First-principles data

| crystal | system | theory | remark | result |
|---|---|---|---|---|
| amorphous InGaZnO4 | In atom (with a share of the trapped electrons; neighbours O at 2.16, 2.18 and 2.32 Å; H at 2.12 Å; nearest metal Zn at 2.63 Å; 1.94 Å from the defect) at an O vacancy holding one H (charge -1; as H on metal; the missing O was bonded to 2 In and 1 Zn; nearest metals In at 1.9 Å, Zn at 2.2 Å, In at 2.2 Å, Ga at 3.3 Å and Ga at 3.6 Å) | HSE06 ΔSCF on r2SCAN geometries | not checked against measurements; a learned potential made the glass; it may ionize in a larger cell; metals trap two of the electrons, and in HSE06 such forms are almost never as stable as charge +1; includes a lasting rearrangement of the glass; without the cell's charged background, about 0.2 eV higher per unit of positive charge | core-electron binding energy shift ΔCEBE of In 3d from the In mean in the defect-free film -0.50 eV |
| baddeleyite-type hafnium(IV) oxide | H_O, threefold O site, charge -1, H relaxed off the site, no free-carrier scattering, 1e20 defects/cm³, axes a < b < c | PBEsol (partly with r2SCAN force constants) + T-matrix and Boltzmann transport | the same calculation in r2SCAN missed its lab check on dopants that give free carriers; the defect's scattering is probably a little low; the change in the bonds probably reaches beyond the atoms calculated; the host's anharmonic force constants fit less well than usual; rough, as an atom is too loosely held to be harmonic | lattice thermal conductivity κ_lat in the [100] direction at 300 K 10.2 W/(m K); lattice contribution to the thermal conductivity along [010] at 300 K 11.3 W/(m K); phonon thermal conductivity normal to the (001) plane at 300 K 8.91 W/(m K) |